Calculated properties

- Si0.5Ge0.5(100)-(2×1), with one Cl on each dimer atom, etch step H(g) → H (on the site's neighbour Ge), with the surface's Si-Ge parted (the first reaction of H• near the Si-Ge back bond of (*Ge)2SiCl2; once the site has reacted with 1 Cl2), near the site: one Ge that starts bonded to Si at 2.37, Si at 2.39, Si at 2.42 and Ge at 2.47 Å, 1.22 nm² cell: r2SCAN+rVV10 (remark: includes the strain of a crowded layer; one random arrangement of the alloy) zero-point correction to the adsorption energy before reaction 0.03 eV, zero-point correction to the reaction energy (from the separated reactants to the product) 0.18 eV